Calculated properties

Calculations on Ba3Ta3O6(BO3)2 (space group P-62m, No. 189) with r2SCAN yield a V/N of 13.7 Å³/atom.